Computed values

Crystal	System	Theory	Remark	Result
amorphous In-Ga-Zn oxide (In:Ga:Zn = 3:1:1)	In atom (bonded to 6 O; 2.88 Å from the defect) at an O vacancy holding two H (charge 0; as two H on metals; the missing O was bonded to 4 In; nearest metals In at 2.1 Å, In at 2.2 Å, In at 2.4 Å, In at 2.6 Å and In at 3.8 Å)	DFT (r2SCAN)	such values missed their lab check, which had only other elements; a learned potential made the glass; the structure isn't a minimum in HSE06	indium-115 quadrupolar coupling C_Q 229 MHz; ηQ 0.39
the aqueous cleavage of the Si-C bond of Si(OH)2F-CH2SiH3 (a cluster model of SiC or SiCO) by H3PO4	3 further explicit waters, etchant at 1 mol/L, associative path	LC-ωPBE-D3(BJ)/SMD//B3LYP-D4	this method missed its lab check	Gibbs energy change ΔG for forming the prereaction complex from the separated reactants at 25 °C 25.1 kJ/mol; ΔG of TS1 for Si-O bond formation at 25 °C with respect to the separate reactants 45.6 kJ/mol; ΔG(separated reactants → intermediate adduct) at 25 °C 41.5 kJ/mol; TS2 free energy relative to the reactants at infinite separation (Si-C breaking, transfer of 2 H, T = 25 °C) 158.3 kJ/mol; free energy of the product complex with respect to the isolated reactants at 25 °C -48.2 kJ/mol
Sc(Me-amd)3 adsorbed on Al/Sc-terminated Al3Sc(111) precovered with 3.4 C2H5 per nm²	2.03 nm² cell, Me-amd: N,N'-dimethylacetamidinate	rev-vdW-DF2	this method missed its lab check on clean surfaces	adsorption energy, with more negative values meaning stronger binding -1.41 eV; change in adsorbate binding energy from the clean surface (positive = weakened, negative = strengthened) 1.20 eV
Ar solute at the Σ9(114)[1-10] STGB in bcc Mo	replacing Mo at the most open boundary site, coverage of one solute atom per 0.84 nm²	DFT (r2SCAN)	this method missed its lab check	segregation energy from substitutional solution in bulk molybdenum (negative when the solute is bound) -2.71 eV
Ge(100)-(2×1), with one OH and one H on each dimer, and every OH on the same side of the row	O atom (in O2; bonded to O, and to Ge of the surface; one of 2 alike) of reacted O2 (inserted into a surface Ge-Ge bond), coverage 0.78 per nm²	HSE06 ΔSCF on r²SCAN+rVV10 geometries	not checked against measurements; other products may be lower; less sure, as electrons probably drifted into a level that the hole pulls down	O 1s core-level shift with respect to O bound to 2 H atoms in gaseous H2O -3.76 eV
Ru(CO)5/Ru(0001) adsorption system	-	optB88-vdW//rev-vdW-DF2	the same calculation in rev-vdW-DF2 missed its lab check; a ligand is bound by another atom than usual; some starts fell apart, so it may be short-lived	adsorption energy, with more negative values meaning stronger binding -4.32 eV; formation energy referenced to solid Ru and gas-phase CH4, H2O and H2 5.51 eV
a-Ga-Zn-O (cation ratio Ga:Zn = 1:5)	Zn atom (bonded to 5 O; to 4 O without the defect; 2.56 Å from the defect) at an O vacancy holding two H (charge +2; as one H on metal and a hydroxyl; the missing O was bonded to 4 Zn; nearest metals Zn at 1.9 Å, Zn at 2.0 Å, Zn at 2.4 Å, Zn at 2.7 Å and Zn at 3.5 Å)	DFT (r2SCAN)	not checked against measurements; a learned potential made the glass; without the cell's charged background, about 0.2 eV higher per unit of positive charge; with the core hole its sign may differ	Zn 1s BE shift (initial state only) vs. mean Zn BE of the defect-free film 0.32 eV; initial-state zinc 1s core-electron binding energy minus that of the same atom without the defect 0.26 eV
amorphous In-Ga-Zn-O (In:Ga:Zn = 1:4:1)	12 O atoms (those within 4 Å of the defect) at interstitial H (charge -1; as H on metal; nearest metals Ga at 1.8 Å, In at 1.9 Å, Ga at 2.2 Å, Ga at 3.2 Å and Ga at 3.3 Å)	DFT (r2SCAN)	not checked against measurements; a learned potential made the glass; usually not the lowest form at this charge; includes a lasting rearrangement of the glass; without the cell's charged background, about 0.2 eV higher per unit of positive charge	mean initial-state chemical shift in O 1s binding energy with respect to the same sites in the defect-free host -0.08 eV
F-43m InSb containing 9.0×10²⁰ cm⁻³ of Mg_In defects (6.25% of In sites)	periodically repeated neutral impurity, at the pure host's r2SCAN+rVV10 lattice constants, SOC not included	DFT (r2SCAN)	not checked against measurements	no. of itinerant holes per dopant atom 1
protonolysis reaction RhF6 + (CH3)3CNH2 → Rh((CH3)3CNH)F5 + HF in the gas phase	-	transition-state theory with Eckart tunneling on ωB97M-V//ωB97X-D3(BJ)	this method missed its lab check on rates; in ωB97M-V at 300 °C it's limited by collisions, so only an upper bound; overstated, as the saddle lies below the reactants	log10 of the reaction efficiency k/k_coll at 100 °C in the high-pressure limit 0.0; log10 of the reaction efficiency k/k_coll at 200 °C in the high-pressure limit 0.0; log10 of the reaction efficiency k/k_coll at 300 °C in the high-pressure limit 0.0; log10 of the reaction efficiency k/k_coll at 400 °C in the high-pressure limit 0.0
hydroxylated bixbyite In2O3(111) surface with 3.4 bridging OH groups per nm²	N atom (in C8H24N4Ta; bonded to 2 C and Ta) of the adsorbed product of the step O-H* + Ta(NMe2)5 → O-Ta(NMe2)4* + HNMe2, surface coverage 0.56 nm⁻²	HSE06 ΔSCF on r²SCAN+rVV10 geometries	not checked against measurements; the product may have lower forms	ΔBE(N 1s) referenced to N with 2 C neighbors and one Ta neighbor in gaseous Ta(NMe2)5, 5-atom average 0.17 eV
Ge dangling bond with two Ge and one O back bonds near the Ge(001)/HfO2 interface	0.4 Å into the Ge from interface 2, the lower (001) face of Ge against HfO2, total charge 0, reaction: Ge-H + H2O → Ge-OH + H2	DFT (r2SCAN)	one path at one site in one model; an end point may not be fully relaxed; may include a change elsewhere in the stack; the climb out of an intermediate well exceeds this barrier; more than one step, with one saddle converged; not checked against measurements	reverse reaction barrier 0.38 eV